Calculated properties

SiO2 on (001) silicon (model 3), Si atom (bonded to 3 Si at 2.35 to 2.49 Å; 2.0 Å from the defect's centre; 7.8 Å into the Si from the interface) at a Si vacancy (charge 0; 8.8 Å into the Si from the interface) in a stack; PBEsol ΔSCF on HSE06 geometries (remark: atoms' shifts narrowly missed their lab check; one small model of the interface; the frozen core made Si's shifts 12% too large in test molecules; not converged with the cell's size); Si 2p CLS vs. the average BE inside defect-free Si: -0.06 eV; initial-state Si 2p CLS vs. the mean line of the defect-free Si interior: 0.36 eV